DFT results

| compound | symmetry | system | theory | volume [Å³/atom] |
|---|---|---|---|---|
| CrRu2Zn | Fm-3m, No. 225 | at 10 gigapascals | PET-MAD-S 1.6 (machine-learned potential) | 12 |
| Sn3Ge4C | P3m1 | -1% uniaxial strain along [0001] | HSE06 | 24 |